Calculated properties

r2SCAN+rVV10 gives a TmAu (110)/Lu2O3 (110) junction (remark: this method failed a lab check: work of separation) a W_sep of 2.32 J/m².
r2SCAN+rVV10 predicts that the TaC (110) (rock salt type)–Cr (110) interface has a W_sep of 4.60 J/m², an effective work of adhesion min(W_sep, 2γ_metal) of 4.60 J/m², an equilibrium wetting angle θeq of 62 deg and an interface spacing of 1.80 Å.